Calculated properties

r²SCAN gives LaNiIrGa2 (space group P4/nmm) an electronic density of states at the Fermi level N(E_F) of 0.49 per eV per atom.
r²SCAN gives ordered Sc1.5In0.5N (space group P6_3/mmc) an electronic density of states at the Fermi level N(E_F) of 0.34 per eV per atom.
r²SCAN gives Zr4N3 (space group C2/m) an electronic density of states at the Fermi level N(E_F) of 0.35 per eV per atom.
r²SCAN+rVV10 gives IrAsTe4 (space group P2/m) an electronic density of states at the Fermi level N(E_F) of 0.44 per eV per atom.
r²SCAN predicts that Y5Co2Pt (space group I4/mcm) has an electronic density of states at the Fermi level N(E_F) of 0.80 per eV per atom.
r²SCAN gives Sr3Pt2Ga9 (space group Immm) an electronic density of states at the Fermi level N(E_F) of 0.34 per eV per atom.
r²SCAN predicts that ScCoIr2B2 (space group Cmmm) has an electronic density of states at the Fermi level N(E_F) of 0.24 per eV per atom.
r²SCAN gives NbVAs (space group Pnma) an electronic density of states at the Fermi level N(E_F) of 0.64 per eV per atom.